Computed values

PBEsol predicts that the (110) surface of Fe4CoPt2Ni [P4mm] (5.7 Å film) has a work function of 5.00 eV.

rVV10 predicts that a nanosheet of PtPdTe3S (remark: doubtful) has a work function of 4.51 eV.

HSE06 gives the (101) surface of Mg2Pt [I4/mcm] (10.5 Å film) a work function of 3.79 eV.

SCAN+rVV10 predicts that AlSnS2 (11-20) [R-3m] (slab thickness = 3.5 Å) has a work function of 5.06 eV.

LDA predicts that a film with its surfaces parallel to the (10-10) planes of TiPdIn (approx. thickness 8 Å, Ga instead of the outermost In) has a work function of 5.13 eV.

PBEsol gives a film with its surfaces parallel to the (100) planes of Pd2Au3In2 (roughly 9 angstroms thick, using the ordered phase's crystallographic axes, outermost palladium atoms replaced by tin) a work function of 4.31 eV.

PBEsol predicts that V4InC2Sb (11-20) [P-6m2] (slab thickness = 6.1 Å) has a work function of 4.11 eV.

r²SCAN predicts that a Sb_Hf center (next to 6 S) in a sheet of Hf2TiS5Se (Sb doping level: 25%) has a work function of 6.07 eV.

LDA predicts that the (010) surface of WMoGe2Si2 [Amm2] (9.2 Å film) has a work function of 4.61 eV.

vdW-DF-cx gives SrMgAu5 (100) [I-4m2] (slab thickness = 14.3 Å) a work function of 4.54 eV.

PBEsol gives Hf6In2S (111) [Fm-3m] (slab thickness = 15.8 Å) a work function of 4.09 eV.

HSE06 gives a Ge_P⁰ center in a sheet of germanium monophosphide (supercell of 48 atoms) (remark: doubtful: a missing or small moment may come from starting with too little spin, or none) a work function of 5.79 eV.

HSE06 predicts that the (001) surface of MnAl2Ge [Cmcm] (7.9 Å film) (remark: doubtful) has a work function of 4.20 eV.

r²SCAN predicts that the (010) surface of Rb2TiF5 [Immm] (15.8 Å film) has a work function of 2.46 eV.

MS1 gives the (010) surface of UReB4 [Cmmm] (13.9 Å film) a work function of 3.09 eV.

r²SCAN predicts that Ti2TaMo3 (110) [P4mm] (slab thickness = 6.7 Å) has a work function of 4.63 eV.